| formula | case | method | remark | ¹⁷O quadrupole coupling C_Q (eQV_zz/h) [MHz] |
|---|---|---|---|---|
| am-InGaZnO4 | O atom (bonded to 3 Ga; 2.92 Å from the defect) at an O vacancy (charge 0; the missing O was bonded to 2 Ga and 1 Zn; nearest metals Ga at 2.3 Å, Zn at 2.7 Å, Ga at 3.1 Å, Ga at 3.2 Å and Zn at 3.5 Å) | HSE06 on r2SCAN geometries | such values missed their lab check; a learned potential made the glass; includes a lasting rearrangement of the glass | 5.43 |